## a-InGaZnO (In:Ga:Zn = 2:1:2), Ga atom (bonded to 4 O; 2.72 Å from the defect) at interstitial H (charge -1; as a hydroxyl; nearest metals In at 2.6 Å, In at 2.7 Å, Ga at 2.7 Å, In at 2.8 Å and In at 3.0 Å)
LAK on r2SCAN geometries results
remark: such values missed their lab check; a learned potential made the glass; it may ionize in a larger cell; metals trap two of the electrons, and in HSE06 such forms are almost never as stable as charge +1; includes a lasting rearrangement of the glass
quadrupole coupling C_Q of ⁷¹Ga: 32.7 MHz

## amorphous InGaO_x (In/Ga = 1/5), O atom (bonded to 3 Ga at 1.81 to 1.89 Å), defect-free, melt-quenched sample 8
r2SCAN results
remark: such values missed their lab check; a learned potential made the glass
quadrupole coupling C_Q of ¹⁷O: 4.86 MHz
field-gradient asymmetry η: 0.52

## N out-diffusion at the stepped Rh(211) surface, 5.6 N/nm² adlayer (4 per cell), initial state: weakest-bound atom at its most stable site up to 2.15 Å deep, final state: at its most stable surface site, others adsorbed throughout
RPBE + harmonic transition-state theory on rescaled rev-vdW-DF2 geometries and vibrations results
remark: not checked against measurements
log10 of the rate constant in s⁻¹ (200 °C): 11.0
log10 of the rate constant in s⁻¹ (300 °C): 11.3
log10 of the rate constant in s⁻¹ (400 °C): 11.6

## α-Al2O3(0001) (hydroxylated, bridging OH: 15.3 nm⁻²), band of the bend of CH bonded to two C and Ru (mixed with the C-C stretch of CH bonded to two C and Ru; the 4th highest in wavenumber of 7 such; 2 modes per cell) at the reacting site after the step Ru(chd)(CO)3 → Ru(chd)(CO)2* + CO (chd = 1,3-cyclohexadiene), cell area 1.4 nm²
r2SCAN+rVV10 results
remark: the product may have lower forms
share of the named motion in the band: 52 %

## Si dangling bond back-bonded to three C atoms near the Al2O3/4H-SiC(0001) interface, 0.8 Å into the 4H-SiC from interface 1, the Si face, (0001), of 4H-SiC against Al2O3, total charge 0, reaction: Si• + NH3 → Si-NH2 + H
HSE06 results
remark: one path at one site in one model; an end point may not be fully relaxed; the path dips below its start; not checked against measurements
energy of the initial state relative to the neutral dangling bond alone and NH3 in the gas: 0.40 eV

## Ge on Hf's site near the interface of amorphous HfO2 on amorphous SiO2, 0.1 Å into the amorphous HfO2 from interface 2, at a site bonded to 7 O
HISS results
remark: one site in one model; a metastable level in HSE06; the same calculation in HSE06 missed its lab check
transition level above valence band of amorphous HfO2 (0/-1): 4.30 eV

## a-InGaZnO (In:Ga:Zn = 10:1:1), In atom (bonded to 6 O; 3.32 Å from the defect) at interstitial H (charge +1; as a hydroxyl; nearest metals In at 2.6 Å, Ga at 2.7 Å, In at 2.7 Å, In at 3.3 Å and In at 3.4 Å)
HSE06 on r2SCAN geometries results
remark: such values missed their lab check, which had only other elements; a learned potential made the glass; includes a lasting rearrangement of the glass; the sign means little, as η is near 1
quadrupole coupling C_Q of ¹¹⁵In: -217 MHz

## amorphous GaZnO_x (Ga/Zn = 1/1), Zn atom (bonded to 4 O; 2.43 Å from the defect) at interstitial H (charge -1; as a hydroxyl; nearest metals Zn at 2.4 Å, Zn at 2.4 Å, Zn at 2.6 Å, Zn at 2.7 Å and Zn at 3.2 Å)
LAK on r2SCAN geometries results
remark: such values missed their lab check; a learned potential made the glass; metals trap two of the electrons; includes a lasting rearrangement of the glass
quadrupole coupling C_Q of ⁶⁷Zn: -7.8 MHz

## Si(100)-(2×1) with a monolayer of hydrogen (one H on every dimerized Si), reaction Si-H* + In(acac)3 → Si-In(acac)2* + Hacac (ligand exchange on a hydrogen-ended surface), 1.18 nm² supercell
r2SCAN+rVV10 results
remark: its k-points omit Γ, so the gap may be too wide
theoretical gap of the thin slab with its surface states (before the step): 1.69 eV
theoretical gap of the thin slab with its surface states (after the step, with any gaseous product gone): 1.70 eV

## amorphous In-Ga-Zn oxide (In:Ga:Zn = 2:1:3), In atom (bonded to 5 O; 2.72 Å from the defect) at interstitial H (charge +1; as a hydroxyl; nearest metals In at 2.6 Å, Ga at 2.6 Å, In at 2.7 Å, In at 3.1 Å and In at 3.2 Å)
r2SCAN results
remark: not checked against measurements; a learned potential made the glass; includes a lasting rearrangement of the glass; without the cell's charged background, about 0.2 eV higher per unit of positive charge; with the core hole its sign may differ
initial-state In 1s binding-energy shift (relative to its element's mean in the defect-free film): 0.23 eV
initial-state In 1s binding-energy shift (relative to the same atom without the defect): -0.02 eV

## surface reaction PtHF5* + H* ⟶ PtF5* + H2* on the Pt(111) slab
rev-vdW-DF2 results
remark: this method puts whole depositions too far uphill
reaction energy (each species adsorbed separately): 0.68 eV

## wurtzite GaN co-doped with Zn (8.33% of cation sites) and Si (8.33% of cation sites), film orientation (0001), biaxial strain +2%, one Ga40Zn4Si4N48 SQS, switching path: uniform, via layered hexagonal
r2SCAN results
remark: the same calculation in r2SCAN+rVV10 missed its lab check; real films switch at far lower fields
intrinsic coercive field from the path's steepest slope (forward): 37.9 MV/cm
intrinsic coercive field from the path's steepest slope (backward): 37.5 MV/cm

## amorphous GaZnO_x (Ga/Zn = 2/1), O atom (bonded to 3 Ga at 1.83 to 2.03 Å), defect-free, melt-quenched sample 4
r2SCAN results
remark: such values missed their lab check; a learned potential made the glass; the sign means little, as η is near 1
quadrupole coupling C_Q of ¹⁷O: 5.10 MHz
field-gradient asymmetry η: 0.96

## [In(CN)(H2O)5]²⁺(aq), octahedral, singlet, ligand bound by 1 C; ligand, in any protonation state: cyanide
B3LYP-D4/C-PCM with no outer waters results
highest harmonic wavenumber: 3799 cm-1

## strontium and niobium co-doped tetragonal-phase Hf0.5Zr0.5O2 (P42/nmc), at 6.25% and 12.5% of cation sites, respectively, fully relaxed, single Hf13Zr13Nb4Sr2O64 SQS
r2SCAN+rVV10 results
remark: this method missed its lab check; the tetragonal cell is distorted, and is tetragonal only on average
mean static permittivity (at fixed strain): 36.9
lowest principal static permittivity (at fixed strain): 18.8
middle principal static permittivity (at fixed strain): 44.8
highest principal static permittivity (at fixed strain): 46.9

## amorphous Ga-Zn oxide (Ga:Zn = 5:1), Ga atom (bonded to 6 O at 1.89 to 2.13 Å), defect-free, quenched sample 7
r2SCAN results
remark: such values missed their lab check; a learned potential made the glass
quadrupole coupling C_Q of ⁷¹Ga: -22.3 MHz
field-gradient asymmetry η: 0.59